Task: estimate the DFT (r2SCAN) result for hexagonal NbCrSi (niobium chromium silicide) in P-62m, hexagonal.
Answer: shear modulus G 113 GPa and modulus of elasticity in tension 279 GPa

Q: What does r2SCAN+rVV10 give for triclinic Rb2NaAlO3 (rubidium sodium aluminum oxide) in P-1, triclinic?
A: The shear modulus G is 15 GPa and the modulus of elasticity in tension is 41 GPa.

Task: estimate the DFT (r2SCAN) result for CsCl-type RhZn.
Answer: shear modulus G 84 GPa and modulus of elasticity in tension 220 GPa

Q: What does DFT (r2SCAN) give for TlSr2YCu2O7 in P4/mmm?
A: The shear modulus G is 67 GPa and the modulus of elasticity in tension is 172 GPa.

Q: What does DFT (r2SCAN) give for monoclinic CaY2Te2Se2 in P2/m, monoclinic?
A: The shear modulus G is 26 GPa and the modulus of elasticity in tension is 65 GPa.

Task: estimate the DFT (r2SCAN) result for monoclinic Mg2Pd5 intermetallic in C2/m, monoclinic.
Answer: shear modulus G 45 GPa and modulus of elasticity in tension 122 GPa

Task: estimate the r2SCAN+U result for monoclinic RbV4O8 (rubidium vanadium oxide) in C2/m, monoclinic.
Answer: shear modulus G 64 GPa and modulus of elasticity in tension 168 GPa

Task: estimate the DFT (r2SCAN) result for tetragonal Zr4Fe4Ge7 (zirconium iron germanide) in I4/mmm, tetragonal.
Answer: shear modulus G 87 GPa and modulus of elasticity in tension 215 GPa

Q: What does DFT (r2SCAN) give for tetragonal Na4OBr2 in I4/mmm, tetragonal?
A: The shear modulus G is 17 GPa and the modulus of elasticity in tension is 43 GPa.

When CoNi (fcc, Fm-3m) is measured, the shear modulus is 69.6 GPa and the Young's modulus is 183.4 GPa (tensile test).
Q: What does DFT (r2SCAN) give for rhombohedral CoNi intermetallic in R-3m, rhombohedral?
A: The shear modulus G is 100 GPa and the modulus of elasticity in tension is 261 GPa.

Q: What does r2SCAN+rVV10 give for rhombohedral Li3Sc5Se8 (lithium scandium selenide) in R-3m, rhombohedral?
A: The shear modulus G is 44.9 GPa and the modulus of elasticity in tension is 109 GPa.

Task: estimate the DFT (r2SCAN) result for monoclinic Ca4N2BrF in Pm, monoclinic.
Answer: shear modulus G 30 GPa and modulus of elasticity in tension 71 GPa

Q: What does DFT (r2SCAN) give for orthorhombic ScSe5 (scandium selenide) in Cmcm, orthorhombic?
A: The shear modulus G is 8 GPa and the modulus of elasticity in tension is 21 GPa.

Q: What does r2SCAN+rVV10 give for monoclinic Cs2Mg2Te3 (cesium magnesium telluride) in C2/m, monoclinic?
A: The shear modulus G is 10 GPa and the modulus of elasticity in tension is 25 GPa.

Q: What does r2SCAN+rVV10 give for orthorhombic antimony selenide?
A: The shear modulus G is 14 GPa and the modulus of elasticity in tension is 36 GPa.

Task: estimate the r2SCAN+rVV10 result for rhombohedral SbSiTe3 in R-3, rhombohedral.
Answer: shear modulus G 14 GPa and modulus of elasticity in tension 35 GPa